La$_4$NbN$_5$ (space group I4) | r2SCAN | field gradient Vzz (La) -11.3 ×10²¹ V/m² | field gradient's asymmetry (La) 0.75 | quadrupole coupling size (La) 56.2 MHz | highest NQR line (La) 11.3 MHz | field gradient Vzz (Nb) 14.7 ×10²¹ V/m² | field gradient's asymmetry (Nb) 0.00
VCrGaN (space group P-3m1) | r2SCAN | field gradient Vzz (V) -1.10 ×10²¹ V/m² | field gradient's asymmetry (V) 0.66 | quadrupole coupling size (V) 1.38 MHz | highest NQR line (V) 0.282 MHz | field gradient Vzz (Cr) -0.33 ×10²¹ V/m² | field gradient's asymmetry (Cr) 0.69
BaPt$_2$SnBi (space group P2$_1$/m) | r²SCAN+rVV10 | field gradient Vzz (Bi) -38.8 ×10²¹ V/m² | field gradient's asymmetry (Bi) 0.41 | quadrupole coupling size (Bi) 396 MHz | highest NQR line (Bi) 65.1 MHz
RbSrTaS$_4$ (space group P2$_1$/m) | r²SCAN+rVV10 | field gradient Vzz (Rb) 1.27 ×10²¹ V/m² | field gradient's asymmetry (Rb) 0.70 | quadrupole coupling size (Rb) 4.11 MHz | highest NQR line (Rb) 2.22 MHz | field gradient Vzz (Sr) 3.98 ×10²¹ V/m² | field gradient's asymmetry (Sr) 0.47
Ca2MgCu3As4 (space group P-4m2) | r2SCAN | field gradient Vzz (Ca) 0.71 ×10²¹ V/m² | field gradient's asymmetry (Ca) 0.04 | quadrupole coupling size (Ca) 0.697 MHz | highest NQR line (Ca) 0.149 MHz | field gradient Vzz (Mg) -0.20 ×10²¹ V/m² | field gradient's asymmetry (Mg) 0.00
TiV$_2$C$_2$ (space group R$\bar{3}$m) | r2SCAN | field gradient Vzz (Ti) 0.09 ×10²¹ V/m² | field gradient's asymmetry (Ti) 0.00 | quadrupole coupling size (Ti) 0.548 MHz | highest NQR line (Ti) 0.117 MHz | field gradient Vzz (V) -1.38 ×10²¹ V/m² | field gradient's asymmetry (V) 0.00
RbAuI$_2$Br (space group C2/m) | r²SCAN+rVV10 | field gradient Vzz (Rb) -1.78 ×10²¹ V/m² | field gradient's asymmetry (Rb) 0.25 | quadrupole coupling size (Rb) 5.74 MHz | highest NQR line (Rb) 2.90 MHz | field gradient Vzz (I) 82.1 ×10²¹ V/m² | field gradient's asymmetry (I) 0.05
LaGd$_3$S$_6$ (space group P2$_1$/m) | r2SCAN | field gradient Vzz (La) -3.64 ×10²¹ V/m² | field gradient's asymmetry (La) 0.54 | quadrupole coupling size (La) 18.2 MHz | highest NQR line (La) 3.77 MHz
NaAgCa2Br6 (space group R3) | r²SCAN+rVV10 | field gradient Vzz (Na) 0.125 ×10²¹ V/m² | field gradient's asymmetry (Na) 0.00 | quadrupole coupling size (Na) 0.315 MHz | highest NQR line (Na) 0.158 MHz | field gradient Vzz (Ag) 0.95 ×10²¹ V/m² | field gradient's asymmetry (Ag) 0.00
double perovskite Ba$_2$LuTaO$_6$ | r2SCAN | field gradient Vzz (Ba) 0.00 ×10²¹ V/m² | field gradient Vzz (Lu) 0.00 ×10²¹ V/m² | field gradient Vzz (Ta) 0.00 ×10²¹ V/m² | field gradient Vzz (O) -0.27 ×10²¹ V/m² | field gradient's asymmetry (O) 0.00 | quadrupole coupling size (O) 0.167 MHz
RbBiCuCl6 (space group C2) | r²SCAN+U+rVV10 | field gradient Vzz (Rb) -1.68 ×10²¹ V/m² | field gradient's asymmetry (Rb) 0.17 | quadrupole coupling size (Rb) 5.42 MHz | highest NQR line (Rb) 2.72 MHz | field gradient Vzz (Bi) 15.6 ×10²¹ V/m² | field gradient's asymmetry (Bi) 0.63
Sr3(BO3)P (space group P63/mmc) | r2SCAN | field gradient Vzz (O) -5.18 ×10²¹ V/m² | field gradient's asymmetry (O) 0.62 | quadrupole coupling size (O) 3.21 MHz | highest NQR line (O) 0.904 MHz
RbInHfF$_6$ (space group P$\bar{3}$1c) | r2SCAN | field gradient Vzz (Rb) 1.21 ×10²¹ V/m² | field gradient's asymmetry (Rb) 0.00 | quadrupole coupling size (Rb) 3.92 MHz | highest NQR line (Rb) 1.96 MHz | field gradient Vzz (In) 3.49 ×10²¹ V/m² | field gradient's asymmetry (In) 0.00
BaLuAgTe3 (space group Cmcm) | r²SCAN+rVV10 | field gradient Vzz (Lu) 4.70 ×10²¹ V/m² | field gradient's asymmetry (Lu) 0.56 | quadrupole coupling size (Lu) 397 MHz | highest NQR line (Lu) 82.2 MHz
Cs$_4$KCuSb$_2$ (space group R$\bar{3}$m) | r²SCAN+rVV10 | field gradient Vzz (K) -0.072 ×10²¹ V/m² | field gradient's asymmetry (K) 0.00 | quadrupole coupling size (K) 0.105 MHz | highest NQR line (K) 0.053 MHz | field gradient Vzz (Cu) -8.52 ×10²¹ V/m² | field gradient's asymmetry (Cu) 0.00
La6Si2PBr3 (space group C2/m) | r²SCAN+rVV10 | field gradient Vzz (Si) 0.95 ×10²¹ V/m² | field gradient's asymmetry (Si) 0.01 | field gradient Vzz (P) 1.37 ×10²¹ V/m² | field gradient's asymmetry (P) 0.03
AgAlSeS (space group I212121) | r2SCAN | field gradient Vzz (Ag) 4.62 ×10²¹ V/m² | field gradient's asymmetry (Ag) 0.79 | field gradient Vzz (Al) 0.27 ×10²¹ V/m² | field gradient's asymmetry (Al) 0.26 | quadrupole coupling size (Al) 0.953 MHz | highest NQR line (Al) 0.282 MHz
CaCu$_{10}$Ag (space group Pmmm) | r2SCAN | field gradient Vzz (Ca) 2.37 ×10²¹ V/m² | field gradient's asymmetry (Ca) 0.11 | quadrupole coupling size (Ca) 2.34 MHz | highest NQR line (Ca) 0.500 MHz | field gradient Vzz (Ag) 4.69 ×10²¹ V/m² | field gradient's asymmetry (Ag) 0.01
TlSrAcBr$_6$ (space group P$\bar{3}$1c) | r²SCAN+rVV10 | field gradient Vzz (Ac) 7.05 ×10²¹ V/m² | field gradient's asymmetry (Ac) 0.00 | field gradient Vzz (Br) -7.03 ×10²¹ V/m² | field gradient's asymmetry (Br) 0.46 | quadrupole coupling size (Br) 52.5 MHz | highest NQR line (Br) 27.1 MHz
FeVO$_4$ (space group I$\bar{4}$) | r²SCAN+U | field gradient Vzz (Fe) -0.013 ×10²¹ V/m² | field gradient's asymmetry (Fe) 0.00 | field gradient Vzz (V) -0.162 ×10²¹ V/m² | field gradient's asymmetry (V) 0.00 | quadrupole coupling size (V) 0.204 MHz | highest NQR line (V) 0.044 MHz
Sr$_2$InNpO$_6$ (space group P2$_1$/c) | r²SCAN+U | field gradient Vzz (Sr) -4.93 ×10²¹ V/m² | field gradient's asymmetry (Sr) 0.20 | quadrupole coupling size (Sr) 36.4 MHz | highest NQR line (Sr) 6.05 MHz | field gradient Vzz (In) 2.44 ×10²¹ V/m² | field gradient's asymmetry (In) 0.71
Ce$_2$CoGa$_9$Ge$_2$ (space group P4/nmm) | r2SCAN | field gradient Vzz (Co) 0.97 ×10²¹ V/m² | field gradient's asymmetry (Co) 0.00 | quadrupole coupling size (Co) 9.85 MHz | highest NQR line (Co) 2.11 MHz
Sc$_2$TiZn (space group P4/mmm) | r2SCAN | field gradient Vzz (Sc) -1.23 ×10²¹ V/m² | field gradient's asymmetry (Sc) 0.00 | quadrupole coupling size (Sc) 6.55 MHz | highest NQR line (Sc) 1.40 MHz | field gradient Vzz (Ti) -0.04 ×10²¹ V/m² | field gradient's asymmetry (Ti) 0.00
FeSn$_3$Te (space group Pm$\bar{3}$m) | r²SCAN+rVV10 | field gradient Vzz (Fe) 0.00 ×10²¹ V/m² | field gradient Vzz (Sn) -57.0 ×10²¹ V/m² | field gradient's asymmetry (Sn) 0.00 | field gradient Vzz (Te) 0.00 ×10²¹ V/m²
Tm3InN (space group Pm-3m) | r2SCAN | field gradient Vzz (In) 0.00 ×10²¹ V/m² | field gradient Vzz (N) 0.00 ×10²¹ V/m²
RbCO (space group I4/mmm) | r2SCAN | field gradient Vzz (O) 16.3 ×10²¹ V/m² | field gradient's asymmetry (O) 0.00 | quadrupole coupling size (O) 10.1 MHz | highest NQR line (O) 3.03 MHz
Zr$_6$Rh$_5$Cu (space group Immm) | r2SCAN | field gradient Vzz (Cu) 0.20 ×10²¹ V/m² | field gradient's asymmetry (Cu) 0.72 | quadrupole coupling size (Cu) 1.08 MHz | highest NQR line (Cu) 0.587 MHz
TiIr6Zn5 (space group Immm) | r2SCAN | field gradient Vzz (Ti) 0.41 ×10²¹ V/m² | field gradient's asymmetry (Ti) 0.38 | quadrupole coupling size (Ti) 2.46 MHz | highest NQR line (Ti) 0.520 MHz
Ba$_2$BiAs (space group Cmcm) | r²SCAN+rVV10 | field gradient Vzz (Ba) 6.62 ×10²¹ V/m² | field gradient's asymmetry (Ba) 0.04 | quadrupole coupling size (Ba) 37.8 MHz | highest NQR line (Ba) 18.9 MHz | field gradient Vzz (Bi) 118 ×10²¹ V/m² | field gradient's asymmetry (Bi) 0.13
Sc$_3$FeCo$_8$ (space group R3m) | r2SCAN | field gradient Vzz (Fe) -0.91 ×10²¹ V/m² | field gradient's asymmetry (Fe) 0.00
Sc$_3$MgCo$_2$ (space group P4/mmm) | r2SCAN | field gradient Vzz (Mg) -0.79 ×10²¹ V/m² | field gradient's asymmetry (Mg) 0.00 | quadrupole coupling size (Mg) 3.78 MHz | highest NQR line (Mg) 1.14 MHz | field gradient Vzz (Co) 0.56 ×10²¹ V/m² | field gradient's asymmetry (Co) 0.00
Ni$_5$SnSb (space group P4/mmm) | r2SCAN | field gradient Vzz (Sn) -3.70 ×10²¹ V/m² | field gradient's asymmetry (Sn) 0.00 | field gradient Vzz (Sb) -3.83 ×10²¹ V/m² | field gradient's asymmetry (Sb) 0.00 | quadrupole coupling size (Sb) 50.2 MHz | highest NQR line (Sb) 15.1 MHz